[r2SCAN+rVV10] bare Si(100) slab with buckled Si–Si dimers in p(2×2) periodicity, reaction GeH4 → GeH3* + H*, 1.18 nm² cell (remark: not checked against measurements): reaction energy (from the separated reactants to the adsorbed products) = -2.37 eV
[PBEsol on HSE06 geometries] SiO2 on Si0.75Ge0.25(001) strained to Si, model's 4 Si atoms bonded to two O, one Ge and one Si in the Si0.75Ge0.25 in a stack (remark: atoms' shifts narrowly missed their lab check; one small model of the interface; the alloy is an ordered stand-in; the frozen core made Si's shifts 12% too large in test molecules): mean initial-state Si 2p binding-energy shift (relative to the mean line inside the Si0.75Ge0.25) = 0.88 eV, lowest initial-state Si 2p binding-energy shift (relative to the mean line inside the Si0.75Ge0.25) = 0.64 eV, highest initial-state Si 2p binding-energy shift (relative to the mean line inside the Si0.75Ge0.25) = 1.03 eV
[HSE06 + transition-state theory with a kT/h prefactor] vacant O site near the boundary between non-crystalline Al2O3 and non-crystalline InGaZn4O7, 0.7 Å into the amorphous Al2O3 from interface 1, total charge +1, reaction: H in the O vacancy → the vacancy + H on a nearby anion (remark: one path at one site in one model; the products have a lower arrangement; not checked against measurements): log10 of the zero-point-corrected reverse rate per second (at 125 °C) = 3.9, log10 of the zero-point-corrected reverse rate per second (at 400 °C) = 7.8
[HSE] magnesium oxide (Fm-3m), Hf_Mg defect, in its lowest form at each charge (remark: the supercell may bias an open shell's anisotropy; not checked against measurements): slope of the formation energy with tensile biaxial strain in the (001) plane (charge +1, Fermi level at the valence band top, minimum over orientations) = -154 meV/%, slope of the formation energy with tensile biaxial strain in the (001) plane (charge +1, Fermi level at the valence band top, maximum over orientations) = -105 meV/%, slope of the formation energy with tensile strain under uniaxial stress along [110] (charge +1, Fermi level at the valence band top, minimum over orientations) = -73 meV/%, slope of the formation energy with tensile strain under uniaxial stress along [110] (charge +1, Fermi level at the valence band top, maximum over orientations) = -50 meV/%
[PBEsol on rescaled r2SCAN geometries] copper dialuminide (I4/mcm), C at a vacancy trap on the Al sublattice, C next to 4 Al (remark: not checked against measurements): binding energy of interstitial C to the vacancy (positive if they attract, without zero-point energy) = 0.24 eV, binding energy of interstitial C to the vacancy (positive if they attract, with zero-point energy from r2SCAN) = 0.24 eV
[transition-state theory on RPBE//r2SCAN+rVV10] hydroxylated hexagonal La2O3(0001), with 10.0 OH per nm², etch step *La + *OH + HBr(g) → *La-Br + H2O(g) (HBr turning OH into H2O), 1.20 nm² cell (remark: not checked against measurements; a higher saddle may lie on the way; a lower path may exist; the products lie above the transition state; the saddle covers only a later part of the step; the saddle may be that of another motion; the surface has many forms, and lower ones may exist; the surface is metastable, as it has a lower form): log10 of the rate constant of crossing the barrier in s⁻¹ (from the start of the path, 25 °C) = 4.9, log10 of the rate constant of crossing the barrier in s⁻¹ (from the start of the path, 250 °C) = 8.4, log10 of the rate constant of crossing the barrier in s⁻¹ (from the start of the path, 600 °C) = 10.3
[optB88-vdW//rev-vdW-DF2] reaction Mo((CH3)3CN)2Cl2* → Mo(CH3C(CH2)(CH3)N)((CH3)3CN)Cl2* + H* on Mo(110) precovered with 6.8 N per nm², 1.75 nm² cell (remark: the same calculation in rev-vdW-DF2 missed its lab check on clean surfaces' barriers; the surface itself rearranges; the layer rearranges into a higher form than its reference, and a lower one may exist; it may split as it lands): activation barrier from the adsorbed reactant = 1.12 eV
[HSE06 on r2SCAN geometries] low-density a-InGaZnO4 (ρ = 5.24 g/cm³), Ga atom (bonded to 4 O; 3.68 Å from the defect) at an O vacancy holding one H (charge -1; as H on metal; the missing O was bonded to 2 In and 1 Zn; nearest metals In at 1.6 Å, In at 1.8 Å, Zn at 2.2 Å, Zn at 2.6 Å and In at 3.4 Å) (remark: such values missed their lab check; a learned potential made the glass; metals trap two of the electrons, and in HSE06 such forms are almost never as stable as charge +1; the sign means little, as η is near 1): quadrupole coupling C_Q of ⁷¹Ga = -7.8 MHz
[LDA on r2SCAN+rVV10 geometries] unsupported (001) nanosheet comprising 2 cationic layers of orthorhombic Pca21-Hf0.5Zr0.5O2, polar axis c, Hf and Zr in alternate planes, with 1 × (OH⁻ added on the positive face and H⁺ added on the negative face) per 26 Å² cell (remark: not checked against measurements; it may have no barrier to the lower form; rough, as the bare film leaves this phase; only metastable): energy change from the bare film (per pair of charges put on the faces, taking up H2O, negative if favorable) = -1.368 eV
[rev-vdW-DF2] CHCHC adsorbed on the Pt (111) facet (remark: this method missed its lab check): formation energy (against CH4(g) and H2(g)) = 3.40 eV
[PBE0-D3(BJ)//ωB97X-D3(BJ)] the gas-phase dissociative electron attachment e⁻ + WO(OMe)2 → W(OMe)2⁻ + O (remark: not checked against measurements): thermochemical threshold energy at 0 K = 7.26 eV
[HSE06 ΔSCF on r2SCAN geometries] monoclinic hafnium oxide, O_i defect, charge 0, on the O site with 3 Hf at 2.04 to 2.14 Å, atom: Hf with 8 O at 2.07 to 2.29 Å, 2.2 Å from the defect (remark: such values missed their lab check, which had only other elements; the frozen core may make Hf's shifts 10 to 20% too large): core-level Hf 4f binding-energy shift (relative to the perfect crystal) = 0.28 eV
[RPBE] C migration in bulk fcc Ag (remark: the same calculation in r2SCAN missed its lab check): energy of the substitutional C above the most stable state of C there = 0.65 eV, energy of the interstitial C above the most stable state of C there = 0.00 eV
[B2GP-PLYP-D3(BJ)//ωB97X-D3(BJ)] gas-phase ion-pair formation e⁻ + SiMe3(vinyl) → SiMe3⁺ + C2H3⁻ + e⁻ (remark: not checked against measurements): thermochemical threshold energy at 0 K = 9.82 eV
[scalar-relativistic r2SCAN] an isolated pair of neutral Cl and Rb atoms, lowest electronic state found, spin-unrestricted: expectation value of S² (0.5 Å apart) = 2.01, expectation value of S² (0.6 Å apart) = 2.01, expectation value of S² (0.7 Å apart) = 2.00, expectation value of S² (0.8 Å apart) = 2.00, expectation value of S² (0.9 Å apart) = 2.00, expectation value of S² (1 Å apart) = 2.00
[r2SCAN+rVV10] B/Gd co-substituted wurtzite AlN with cation-site fractions of 16.7% B and 16.7% Gd, stress-free, one quasi-random Al32B8Gd8N48 cell (remark: not checked against measurements): lattice constant a = 3.226 Å, lattice constant c = 4.894 Å